{"formula": "Ni3AuBi8", "sg": "R-3, No. 148", "xc": "HISS", "calculated E_g [eV]": 0.00}